Computed values

We ran PBE+D3(BJ) on Mn2VSbTe5 [P3m1] and found that its net magnetic moment is 1.28 μB per atom.